Calculated properties

formula & symmetry & system & method & remark & result \\
\hline
AlAs$_{3}$In$_{4}$P$_{2}$ & Imm2, No. 44 & V$_{P}^{×}$ defect (next to 4 In), supercell size: 30 atoms, reference: pure elements & MACE-MPA-0 (machine-learned potential) & - & E$_{form}$ 2.0 eV \\
C$_{2}$N$_{2}$Nb$_{3}$Ta$_{5}$ & P3m1, No. 156 & V$_{Nb}^{×}$ defect (site 2 of 3), 48 atoms per supercell & PBEsol & - & density of electronic states g(E) within roughly 0.4 eV on either side of the Fermi level 0.407 states/eV per atom \\
Li$_{4}$NpO$_{5}$ & I4/m, No. 87 & H$_{i}^{×}$ defect, 30 atoms per supercell & TASK & - & total spin moment per cell 4 Bohr magnetons; highest spin moment of any atom 2.158 Bohr magnetons \\
(11$\bar{2}$0) C$_{4}$Nb$_{2}$TaW surface & R3m, No. 160 & film 7.8 angstroms in thickness & HSE06 & doubtful: it includes the strain energy of another functional's geometry & specific surface energy 3.2 J/m^2 \\
Cu2ZnSnS4 & I-42m & Cd substituting for Zn, 1 in 4 & HSE06 & - & calculated largest gap near E$_{F}$ 1.193 eV; calculated energy of the lowest unoccupied state relative to the highest occupied state 1.193 eV \\
Ga$_{2}$Ni$_{2}$Sr & Fddd, No. 70 & - & PBEsol & without LO-TO splitting & highest-frequency Γ mode without LO–TO splitting 280 cm-1 \\
(001) BiCaClO$_{2}$ surface & P2$_{1}$/m, No. 11 & film 14.9 angstroms in thickness & SCAN+rVV10 & - & calculated minimum direct energy gap 4.171 eV \\
Ir3Ni & P4/mmm & (110) surface, 7.6 Å film & r2SCAN+rVV10 & - & workfunction 5.6 eV \\
(10$\bar{1}$0) FeHf$_{2}$V$_{3}$ surface & P6$_{3}$/mmc, No. 194 & film 13.3 angstroms in thickness & BEEF-vdW & - & workfunction 3.8 eV \\
Sr2RhAuN & P4/mmm & - & PET-OMat-S (machine-learned potential) & - & polycrystalline shear modulus in the Voigt-Reuss-Hill approximation 33.60 GPa; E$_{Hill}$ 86.21 GPa; elastic tensor component C$_{11}$ 103.4 GPa; elastic tensor component C$_{12}$ 23.39 GPa; elastic tensor component C$_{13}$ 32.53 GPa; elastic tensor component C$_{33}$ 269.2 GPa \\
FeSiTa & Pnma, No. 62 & Ti$_{Ta}$ defect, 1 of 8 replaced & HSE06 & - & density of electronic states g(E) within roughly 0.4 eV on either side of the Fermi level 0.381 states/eV per atom \\
GeHf$_{2}$O$_{8}$Si & Cmm2, No. 35 & - & r2SCAN & - & cell length a 6.423 Å; b-axis lattice constant 6.467 Å; cell length c 6.049 Å \\
GeS$_{6}$SiSr$_{2}$ & Fm$\bar{3}$m, No. 225 & - & r2SCAN & - & Debye temperature from elastic constants 383.7 K \\
CoFe$_{2}$Pt$_{3}$ & - & (010)-oriented film, thickness ≈ 11 Å, indexed as {110} in the underlying tetragonal cell, Mn substituted for the outermost Fe & PBEsol & - & mean nearest-neighbor separation 2.601 Å; separation of the outermost nuclei along the surface normal 9.709 Å; substituent–host nearest-neighbor distance in the film 2.687 Å \\
Nb$_{2}$VW & P4/mmm, No. 123 & Mn$_{V}$ defect, 1 of 8 replaced & PBEsol & not the ground state; doubtful & density of electronic states g(E) within roughly 0.4 eV on either side of the Fermi level 1.114 states/eV per atom \\
AlGa$_{3}$Ni$_{3}$Pd & R3, No. 146 & Pd$_{Al}^{×}$ defect, supercell size: 32 atoms, reference: pure elements & WC & doubtful: it includes the strain energy of another functional's geometry & E$_{form}$ 1.7 eV \\